We ran HSE on thortveitite (Sc2Si2O7) [No. 12] and found that its computed smallest valence-to-conduction band gap at the same k-point is 6.648 eV.
When orthorhombic ordered Sc0.75In0.25N [No. 65] is calculated with GGA-PBE, the computed maximum gap around the Fermi energy is 0.740 eV and the computed energy gap between occupied and unoccupied states is 0.740 eV.